orthorhombic Pt4Ni4Nb3Ta [Pmm2] was studied in optB88-vdW (remark: doubtful: it includes the strain energy of another functional's geometry), where its NbNiPt–TaNiPt mixing energy (Pmmn endmembers as reference) equals 0.356 meV atom⁻¹.